Simulation summary

With HSE06, we obtain for Mg2NF (I41/amd) (at 5 GPa) a calculated Eg of 3.8 eV.
With r2SCAN, we obtain for rhombohedral Li₂ScO₆I (R3̄, #148) (under an applied pressure of 8 GPa) a lowest zone-center optical phonon frequency (negative if imaginary) of 140.8 cm⁻¹, a ⟨ε∞⟩ of 3.715, a mean long-wavelength refractive index of 1.927 and a refractive index difference ne − no of 0.031.
Calculations on Zr₂BS MAX phase with MACE-MPA-0 (machine-learned potential) yield a cell volume per atom of 16 Å³ per atom.
Calculations on trigonal ordered Sn₀.₂₅Ge₀.₇₅ (P3m1, #156) (-2% uniaxial strain parallel to [112̄0]) with GFN1-xTB (tight binding) yield a cell volume per atom of 26 Å³ per atom.
With RPA@r2SCAN, we obtain for Sc2AlHg (Fm-3m) a ΔHf of -0.4 eV per atom.
With PBEsol, we obtain for tetragonal Sr₂CuZnN (P4/mmm, #123) a product of resistivity and electron mean free path in the ab plane of 18.87 10⁻¹⁶ Ω m², a c-axis resistivity scaling figure of merit (ρ0λ) of 7.828 10⁻¹⁶ Ω m², a Hill-averaged Poisson ratio of 0.293, a longitudinal acoustic velocity (polycrystalline average) of 4.338 km/s, a transverse sound velocity vt of the polycrystalline aggregate of 2.348 km/s and a Debye temperature derived from elastic moduli of 282.6 K.
With PBEsol, we obtain for fluorite-type PtAl₂ (Fm3̄m, #225) (uniaxial ε_[111] = +2.4%, ε⊥ = 0) a lowest zone-center optical phonon frequency (negative if imaginary) of 220.5 cm⁻¹.
With LDA, we obtain for cubic HfNbMo₂ (Fm3̄m, #225) a cell volume per atom of 17 Å³ per atom.
With PBEsol, we obtain for monoclinic TiP₄ (C2/m, #12) a lowest zone-center optical phonon frequency (negative if imaginary) of 130.0 cm⁻¹, a total EPC strength λ of 0.331 and an average distance an electron travels between collisions at 300 K of 8.714 nm.
Calculations on Rb2HfF4Cl2 (C2/m) with TM yield a CBM effective mass of 3.51 m_0.
Calculations on tetragonal RbAgSe (P4/nmm, #129) with LDA yield a calculated lowest direct bandgap of 0.253 eV.
Calculations on Sr3Y2Ag2O5Se2 (I4/mmm) with PBEsol yield a cell volume per atom of 18 Å³ per atom.
Calculations on AlAsO4 (Cmmm) with HSE12 yield a calculated lowest direct bandgap of 4.094 eV.
Calculations on hexagonal DyHBr₂ (P6₃/mmc, #194) with r2SCAN+D3(BJ) yield a highest spin magnetic moment among all atomic sites of 4.853 Bohr magnetons.
Calculations on hexagonal CsPbCO₃F (P6̄m2, #187) ((0001) in-plane biaxial strain of +1.5%) with PET-OMat-S (machine-learned potential) yield a lowest zone-center optical phonon frequency (negative if imaginary) of -34.29 cm⁻¹.
Calculations on monoclinic ordered Ge₀.₁₂₅Si₀.₈₇₅ (Cm, #8) (in the SnSi₇ lattice) with PET-OMat-S (machine-learned potential) yield a lowest zone-center optical phonon frequency (negative if imaginary) of 104.0 cm⁻¹.